First-principles data

[detailed balance with unit sticking on RPBE//rev-vdW-DF2] CH2NH_ads on ruthenium (0001) (remark: the same calculation in rev-vdW-DF2 missed its lab check on binding energies): log10(k_des/s⁻¹) at 200 °C = 7.1, log10(k_des/s⁻¹) at 300 °C = 8.9, log10(k_des/s⁻¹) at 400 °C = 10.2
[detailed balance with unit sticking on optB88-vdW//rev-vdW-DF2] CH3CHO_ads on molybdenum (110) (remark: the same calculation in rev-vdW-DF2 missed its lab check on binding energies): log10(k_des/s⁻¹) at 200 °C = -4.2, log10(k_des/s⁻¹) at 300 °C = -0.4, log10(k_des/s⁻¹) at 400 °C = 2.3
[detailed balance with unit sticking on RPBE//rev-vdW-DF2] MoO2Br2 surface species on an MoSi2(112) slab (tetragonal, Si-terminated) (remark: the same calculation in rev-vdW-DF2 missed its lab check on binding energies; some starts fell apart, so it may be short-lived): log10(k_des/s⁻¹) at 200 °C = 3.7, log10(k_des/s⁻¹) at 300 °C = 6.2, log10(k_des/s⁻¹) at 400 °C = 7.9
[detailed balance with unit sticking on r2SCAN+rVV10//rev-vdW-DF2] cyclo[CH(CH2CH3)CH2CH2CH2CH2] adsorbed on Rh(111) (remark: the same calculation in rev-vdW-DF2 missed its lab check on binding energies; the slab's lower magnetic state isn't used): log10(k_des/s⁻¹) at 200 °C = 4.8, log10(k_des/s⁻¹) at 300 °C = 6.9, log10(k_des/s⁻¹) at 400 °C = 8.4
[detailed balance with unit sticking on r2SCAN+rVV10//rev-vdW-DF2] cyclo[C(CH2CH3)(SiH3)CHCHCHCH] adsorbed on Ni/Si-terminated NiSi(010) (axes b < a < c) (remark: the same calculation in rev-vdW-DF2 missed its lab check on binding energies): log10(k_des/s⁻¹) at 200 °C = -13.9, log10(k_des/s⁻¹) at 300 °C = -7.9, log10(k_des/s⁻¹) at 400 °C = -3.7
[detailed balance with unit sticking on optB88-vdW//rev-vdW-DF2] HBr on a C54 TiSi2(131) surface terminated by both Si and Ti atoms (indexed with a < b < c) (remark: the same calculation in rev-vdW-DF2 missed its lab check on binding energies; some starts fell apart, so it may be short-lived): log10(k_des/s⁻¹) at 200 °C = 12.4, log10(k_des/s⁻¹) at 300 °C = 12.7, log10(k_des/s⁻¹) at 400 °C = 12.9
[detailed balance with unit sticking on rev-vdW-DF2] SiH2Cl2 on Si-terminated Mo3Si(110) (remark: this method missed its lab check on binding energies; some starts fell apart, so it may be short-lived): log10(k_des/s⁻¹) at 200 °C = 0.8, log10(k_des/s⁻¹) at 300 °C = 3.6, log10(k_des/s⁻¹) at 400 °C = 5.5
[detailed balance with unit sticking on rev-vdW-DF2] HCN adsorbed on Al-terminated γ-TiAl(110) (remark: this method missed its lab check on binding energies): log10(k_des/s⁻¹) at 200 °C = -9.5, log10(k_des/s⁻¹) at 300 °C = -4.9, log10(k_des/s⁻¹) at 400 °C = -1.6